First-principles data

| Crystal | Symmetry | Case | expt. | Theory | Remark | Result |
|---|---|---|---|---|---|---|
| (10-10) wurtzite MgO surface | P63mc | 5.7 Å film | MgO (rocksalt, Fm-3m): electron affinity = 0.85 eV (300 K) | DFT-LDA | - | electron affinity 2.93 eV |
| NiP2O6 | C2/c | - | - | DFT (PBEsol) | - | theoretical gap between filled and empty levels 1.335 eV |
| In2NP | R3m | neutral vacant phosphorus site (Va_P), 28-atom cell | - | DFT (PBEsol) | doubtful: the average over energy may be far from the value at the Fermi level itself, and can even change the other way | density of states within about 0.4 eV of the Fermi level 0.091 states/eV per atom |
| Bi2Sb2SeTe5 | Pm | sheet, 2 layers | - | r2SCAN+D3(BJ) | doubtful | ionization energy 4.88 eV |
| SiSn | Cm | - | - | DFT (PBEsol) | - | energy of formation 0.12 eV/atom |
| ordered Hf0.25Ti0.75O2 | Cm | niobium replacing titanium (Nb_Ti) (11-fold site), 11.1% Nb | - | DFT (PBEsol) | doubtful: the moment doesn't fit the electron count, so bands are partly filled on this k-mesh | net spin moment of the cell 0.886 μB; largest spin moment on one atom 0.218 μB |
| Mn2In2O7 | Fd-3m | neutral antisite manganese on the indium sublattice (Mn_In), 44-atom cell | - | DFT (PBEsol) | - | mean outward shift of the defect site's first shell of neighbours -0.185 Å; largest shift of a host atom 0.185 Å |
| IrLaGe3 | I4mm | arsenic replacing germanium (As_Ge) (5-fold site), 1 in 15 | - | DFT (PBE) | - | density of states within about 0.4 eV of the Fermi level 0.328 states/eV per atom |
| (11-20) SiC surface | P63/mmc | 8.6 Å film | - | DFT (PBEsol) | doubtful | density of states within about 0.4 eV of the Fermi level 0.139 states/eV per atom |
| GaIn2ScO6 | R3 | - | - | SevenNet-0 (machine-learned potential) | - | elastic Debye temperature 454.8 K |
| (11-20) Al3Ga2Sb4As surface | R3m | 4.3 Å film | - | PBEsol+D3(BJ) | - | electron affinity 3.58 eV |
| ordered Cd0.5Zn0.5Te | P3m1 | - | - | DFT (PBE) | - | lattice constant a 4.510 Å; lattice constant c 14.92 Å; density 5.473 g/cm³; mean distance to the nearest neighbour 2.742 Å; shortest distance between two atoms 2.680 Å |
| Si2N2O | Cmc21 | (010) surface, 11.0 Å film | - | PET-OMat-S (machine-learned potential) | - | surface energy 2.04 J/m2 |
| SnAuNa2 | F-43m | neutral antisite gold on the sodium sublattice (Au_Na) (next to 4 Na and 4 Sn), 32-atom cell | - | DFT (r2SCAN) | - | density of states within about 0.4 eV of the Fermi level 0.303 states/eV per atom |
| ordered Hg0.5Zn0.5S | Cm | selenium replacing sulfur (Se_S) (site 3 of 6), 1 in 18 | - | TPSS | doubtful: it includes the strain energy of another functional's geometry | substitution energy -0.02 eV |
| (010) Al3CoTaTi surface | Amm2 | 5.6 Å film | - | DFT (PBEsol) | - | work function 4.09 eV |